DFT results

At the HSE06 hybrid DFT level, an added Al atom (bonded to 3 O at 1.67 to 1.69 Å; 3.2 Å into the amorphous SiO2 from the interface) at a Si dangling bond (backed by three O) with Al in place of the Si (charge 0; 3.2 Å into the amorphous SiO2 from the interface) in a stack of SiO2 on Si(001) (remark: one small model of the interface) shows a net charge on Al from ground-state IAO population analysis of 1.50 e.